HSE06 predicts that β-LuAlB₄ (crystal structure from r2SCAN, cell edges c, a, b in order of increasing length) has a ρ₀λ product along a (constant mean free path approximation) of 31.0 ×10⁻¹⁶ Ω m², a ρλ along the b axis at constant λ of 42.1 ×10⁻¹⁶ Ω m², a product of bulk resistivity and electron mean free path for current along c, with constant mean free path of 12.6 ×10⁻¹⁶ Ω m² and a resistivity times electron mean free path (same λ for all states, from the directional mean of the conductivity) of 22.2 ×10⁻¹⁶ Ω m².